{"compound": "Cs2Mg3H8", "space_group": "C2/m", "method": "DFT (r2SCAN)", "B0 [GPa]": 25}
{"compound": "TlIn2GaSe4", "space_group": "I222", "method": "hybrid DFT (HSE06)", "calculated direct gap Eg^dir [eV]": 0.71, "calculated E_gap with SO coupling [eV]": 0.59}
{"compound": "tetragonal Pb2ZrTiO6 (110) [perovskite (100)]/orthorhombic Sb2Se3 (100) interface", "method": "r2SCAN+rVV10 with HSE06 band edges", "VBO (Pb2ZrTiO6 − Sb2Se3) [eV]": -0.476}
{"compound": "cubic LaZn (110)/cubic C (110) junction", "method": "r2SCAN+rVV10", "shortest nearest-neighbor distance across the interface [Å]": 2.11}
{"compound": "ilmenite-type CaSnO3 (0001)/cubic CaS (100) interface", "method": "r2SCAN+rVV10 with HSE06 band edges", "VBO (CaSnO3 − CaS) [eV]": -2.02, "CBO (CaSnO3 − CaS) [eV]": -0.615}
{"compound": "hexagonal V2AlC (0001) deposited on cubic GaN (110)", "method": "r2SCAN+rVV10 with HSE06 band edges", "remark": "this method failed a lab check: a barrier's change between two metals on one substrate", "n-type Schottky barrier [eV]": 0.532, "p-type Schottky barrier [eV]": 2.47}
{"compound": "tetragonal HfSiS (001) deposited on cubic HfO2 (110)", "method": "r2SCAN+rVV10 with HSE06 band edges", "remark": "this method failed a lab check: a barrier's change between two metals on one substrate", "n-type Schottky barrier [eV]": 3.39, "p-type Schottky barrier [eV]": 2.04}
{"compound": "Cmcm SnSe(010) on Imma SiB3(010), fit 2", "method": "r2SCAN+rVV10 with HSE06 band edges", "VBO (SnSe − SiB3) [eV]": 0.962, "CBO (SnSe − SiB3) [eV]": -0.738}
{"compound": "monoclinic TaSb2 (20-1)/cubic TiC (100) junction", "method": "r2SCAN+rVV10", "work of separation [J m-2]": 1.42, "shortest nearest-neighbor distance across the interface [Å]": 2.19, "work function difference (TaSb2 minus TiC) [eV]": 0.278}
{"compound": "tetragonal ordered Hf0.5Ti0.5Ru", "space_group": "P4/mmm", "method": "DFT (r2SCAN)", "magnetic moment [μB per atom]": 0.00}
{"compound": "tetragonal MnF2 (110)/B1 MgO (100) interface", "method": "r2SCAN+rVV10 with HSE06 band edges", "VBO (MnF2 − MgO) [eV]": 0.134, "CBO (MnF2 − MgO) [eV]": -1.74}
{"compound": "Pm-3m TiRu(110) on P-4m2 AlInAs2(100) [zincblende (110)]", "method": "r2SCAN+rVV10", "remark": "this method failed a lab check: work of separation", "work of separation [J m-2]": 2.72}
{"compound": "rhombohedral NaInS2 (10-14)/cubic Si (110) junction, fit 2", "method": "r2SCAN+rVV10", "work of separation [J m-2]": 1.05, "shortest nearest-neighbor distance across the interface [Å]": 2.19, "interface dipole [eV]": -1.38}
{"compound": "trigonal Se (10-10)/cubic Si (111) junction", "method": "r2SCAN+rVV10", "shortest nearest-neighbor distance across the interface [Å]": 2.27}
{"compound": "I4/mmm MoSi2(001) on I4/mmm CaO2(001)", "method": "r2SCAN+rVV10", "remark": "this method failed a lab check: work of separation", "work of separation [J m-2]": 4.59}
{"compound": "monoclinic Ga2Si2O7", "space_group": "C2/c", "method": "DFT (r2SCAN)", "minimum coincidence cell area A_min on Si(001) (misfit ≤ 2%) [Å²]": 163, "lattice mismatch strain with Si(001) at the best simple match [%]": 9.9}